trigonal MoWS3Se (space group P3m1, no. 156), pressure: 4 GPa
functional: vdW-DF3-opt1
calculated minimum direct band gap: 1.246 eV

rhombohedral FeVO3 (space group R3, no. 146)
functional: WC
remark: doubtful: it includes the strain energy of another functional's geometry
heat of formation: -2.0 eV per atom

KAuSe2O8 (space group P-1)
functional: PBE0
calculated bandgap: 4.6 eV

tetragonal WHg2MgN4 (space group I-42m, no. 121)
functional: SOGGA
calculated bandgap: 0.3 eV

monoclinic Ga2In2Se3Te (space group Cm, no. 8)
functional: SevenNet-0+D3(BJ) (machine-learned potential)
bulk modulus B0: 27 GPa

monoclinic Ga2Se2S (space group Cm, no. 8)
functional: r2SCAN+D3(BJ)
lattice parameter a: 19.21 Å
unit-cell edge length b: 3.752 Å
cell length c: 6.153 Å
ρ: 4.933 g cm⁻³
mean distance to the closest neighbouring atom: 2.377 Å
lattice angle β of the conventional cell: 90.48 degrees

HfGeO4 (space group I-4m2)
functional: mBEEF
heat of formation: -2.8 eV per atom

trigonal HfLi2Cl6 (space group P-31m, no. 162)
functional: rVV10
heat of formation: -2.1 eV per atom

tetragonal In3CdBa (space group I-4m2, no. 119), uniaxial strain ε = +2% along [100]
functional: PET-MAD-S 1.6 (machine-learned potential)
total energy per atom referenced to zero strain: 1.711 meV per atom
uniaxial stress σ (positive in tension): 0.997 GPa

orthorhombic In2La2O2Se3S (space group Pmc21, no. 26)
functional: HSE06
heat of formation: -1.8 eV per atom

rhombohedral HgPdF6 (space group R-3, no. 148)
functional: PBEsol
minimum optical phonon frequency ω_min at the Γ point (imaginary modes negative): 101.7 cm⁻¹
relative permittivity εr (electronic contribution, averaged over directions): 4.239
n∞ (orientational average): 2.059
ne − no: 0.098

cubic CdSe (space group Fm-3m, no. 225)
functional: mBEEF
remark: doubtful: the gap is so narrow that the bands may be crossed or inverted
calculated bandgap: 0.0 eV
lab value: CdSe (phase not stated): band gap = 1.74 eV (bulk, direct)